[r²SCAN] Be2SnGeP4 in I-4, (121) surface: surface formation energy = 1.11 J m-2
[r²SCAN] Hf₂ReB₂ (301) surface in P4/mbm, tetragonal: surface formation energy = 3.36 J m-2
[r2SCAN+rVV10] Nb₃Zn₃N (110) surface in Fd-3m, cubic: surface formation energy = 2.57 J m-2
[r²SCAN] YZr₅N₄ (100) surface in C2/m, monoclinic: surface formation energy = 1.51 J m-2
[r²SCAN] Sc8N5 in R-3m, (10-17) surface: surface formation energy = 1.65 J m-2
[r2SCAN+rVV10] Ag2ZnSiSe4 in I-4, (001) surface (remark: may be polar): surface formation energy = 0.63 J m-2
[r2SCAN+U+rVV10] double perovskite strontium copper tellurate (112) surface: surface formation energy = 1.34 J m-2
[r²SCAN] Na8Tl7PbNi8F48 in P312, (0001) surface: surface formation energy = 0.28 J m-2
[r2SCAN+rVV10] SrIr (0001) surface in R-3m, rhombohedral: surface formation energy = 0.31 J m-2
[r²SCAN] Nb2C in P-3m1, (01-11) surface: surface formation energy = 2.46 J m-2
[r²SCAN] Y₅Ge₂Sb₂ (100) surface in Cmce, orthorhombic: surface formation energy = 0.73 J m-2
[r²SCAN] Li₂CuGa₂ (01-15) surface in R-3m, rhombohedral: surface formation energy = 0.74 J m-2
[r²SCAN] Ta₂V₃Os (11-20) surface in P6₃/mmc, hexagonal: surface formation energy = 3.22 J m-2
[r2SCAN+rVV10] LiSc₃O₄ (001) surface in I4/mmm, tetragonal: surface formation energy = 1.31 J m-2
[r2SCAN+rVV10] ordered PbSe₀.₅S₀.₅ (10-14) surface in R-3m, rhombohedral: surface formation energy = 0.38 J m-2
[r²SCAN] Nb₃W₅ (21-31) surface in R-3m, rhombohedral: surface formation energy = 3.43 J m-2
[r²SCAN] LuYO2(O2) in Cm, (010) surface: surface formation energy = 1.53 J m-2
[r2SCAN+rVV10] ScB4 in P4/mbm, (211) surface: surface formation energy = 2.13 J m-2
[r²SCAN] LiCa₄B₃N₆ (321) surface in Im-3m, cubic (remark: may be polar): surface formation energy = 1.36 J m-2
[r²SCAN] Mg5Se4S in Cmc21, (150) surface: surface formation energy = 0.52 J m-2
[r²SCAN] Zr₅InPb₃ (0001) surface in P6₃/mcm, hexagonal: surface formation energy = 1.45 J m-2
[r²SCAN] Pt₂PdSi (112) surface in Cmcm, orthorhombic: surface formation energy = 1.49 J m-2
[r2SCAN+rVV10] SrRh₄Bi₁₂ (110) surface in Im-3, cubic: surface formation energy = 0.86 J m-2
[r2SCAN+rVV10] Pt₂SnTe₃ (0001) surface in P-3m1, trigonal: surface formation energy = 0.39 J m-2